First-principles data

## gas-phase dissociation Co(OMe) → Co + OCH3
PBE0-D3(BJ)//ωB97X-D3(BJ) results
remark: not checked against measurements; a ground state's spin is unsure
bond dissociation energy at 0 K: 2.79 eV

## Cl atom loss from gaseous PCl₃ to form PCl₂
PBE0-D3(BJ)//ωB97X-D3(BJ) results
remark: not checked against measurements
bond dissociation energy at 0 K: 3.24 eV

## the gas-phase dissociation Mo(NH2)2 → Mo(NH2) + NH2
B2GP-PLYP-D3(BJ)//ωB97X-D3(BJ) results
remark: not checked against measurements; a structure keeps a stray imaginary mode
bond dissociation energy at 0 K: 3.67 eV

## Cl atom loss from gaseous HfF₂Cl₂ to form HfF₂Cl
ωB97M-V//ωB97X-D3(BJ) results
remark: not checked against measurements
bond dissociation energy at 0 K: 5.29 eV